Simulation summary

crystal, space group, functional, result
In4 S3 Se1, #31, HSE06 with spin–orbit coupling, Seebeck coefficient at zero doping and 900 K with 1/τ(E) ∝ DOS(E) -830 μV K⁻¹
Ag1 Hg2 In1 S4, #121, HSE06 with spin–orbit coupling, Seebeck coefficient at zero doping and 600 K with 1/τ(E) ∝ DOS(E) -743 μV K⁻¹; Seebeck coefficient at zero doping and 900 K with 1/τ(E) ∝ DOS(E) -483 μV K⁻¹